Calculations on SnLuSe (P4/nmm) with r2SCAN, from the optical spectrum yield a plasma energy of the free electrons of 5.27 eV.

Calculations on Ta3Ti2Mg4N9 (C2/m) with r2SCAN, from the optical spectrum yield a plasma energy of the free electrons of 3.56 eV.

Calculations on RuZr9 (P4/m) with r2SCAN, from the optical spectrum yield a plasma energy of the free electrons of 3.80 eV.

Calculations on Li15Mg9Pd11AgSn12 (P3m1) (wavelength: 633, thickness: 10) with PBEsol, from the optical spectrum yield a plasma energy of the free electrons of 5.80 eV.

Calculations on Li2BaY4Te6 (R3m) with r2SCAN, from the optical spectrum yield a plasma energy of the free electrons of 2.90 eV.

With r2SCAN, from the optical spectrum, we obtain for Na9Cr5O10 (P-3m1) (wavelength: 633, thickness: 10) a plasma energy of the free electrons of 3.29 eV.

Calculations on In8CuO8 (Fm-3m) with r2SCAN, from the optical spectrum yield a plasma energy of the free electrons of 2.50 eV.

Calculations on V2Ta6CaSr7O24 (R32) (wavelength: 555, thickness: 200) with r2SCAN, from the optical spectrum yield a plasma energy of the free electrons of 2.05 eV.

With r2SCAN, from the optical spectrum, we obtain for Al14Zn3Ta2Si (P4/mmm) a plasma energy of the free electrons of 6.13 eV.

Calculations on CuNdCsTe3 (R3m) with r2SCAN, from the optical spectrum yield a plasma energy of the free electrons of 1.92 eV.

With r2SCAN, from the optical spectrum, we obtain for Ga26O3N21 (Pm) (wavelength: 555, thickness: 200) a plasma energy of the free electrons of 2.02 eV.

Calculations on Mg4Ag3 (I4/mmm) with r2SCAN, from the optical spectrum yield a plasma energy of the free electrons of 7.73 eV.

With r2SCAN, from the optical spectrum, we obtain for SnPd2Tm (Fm-3m) a plasma energy of the free electrons of 4.76 eV.

With r2SCAN, from the optical spectrum, we obtain for GaCs2O2 (Ibam) (wavelength: 555, thickness: 200) a plasma energy of the free electrons of 1.67 eV.

With r2SCAN, from the optical spectrum, we obtain for Al4Ga4Cu3Pt (P-43m) a plasma energy of the free electrons of 7.31 eV.

Calculations on IrRh2Ni2 (C2/m) with r2SCAN+rVV10, from the optical spectrum yield a plasma energy of the free electrons of 5.43 eV.